Calculated properties

GaAlO3 [R32, no. 155] by GGA-PBE => shear modulus (Hill average) 110.9 GPa, Young's modulus (Hill average) 283.8 GPa, elastic constant C11 394.9 GPa, elastic constant C12 158.0 GPa, elastic constant C13 112.4 GPa, elastic constant C33 378.5 GPa
Sr4HfZrO8 [P2/m, no. 10] by SevenNet-l3i5 (machine-learned potential) => shear modulus (Hill average) 55.42 GPa, Young's modulus (Hill average) 142.5 GPa, highest zone-centre vibration of the computed cell 598.3 cm⁻¹, energy of mixing from Sr2HfO4 and Sr2ZrO4 in the Pbam structure 0.469 meV/atom, Poisson's ratio (Hill average) 0.285, longitudinal speed of sound in a polycrystal 5.639 km/s
TaNb7N8 [Pmm2, no. 25] by SevenNet-l3i5 (machine-learned potential) => shear modulus (Hill average) 158.7 GPa, Young's modulus (Hill average) 405.5 GPa, Poisson's ratio (Hill average) 0.278
Hf6W6Bi3Sb [R3, no. 146] by PET-OMAD-S (machine-learned potential) => shear modulus (Hill average) 65.52 GPa, Young's modulus (Hill average) 173.7 GPa, highest zone-centre vibration of the computed cell 204.2 cm⁻¹, energy of mixing from Hf3W3Sb2 and Hf3W3Bi2 in the R32 structure -0.791 meV/atom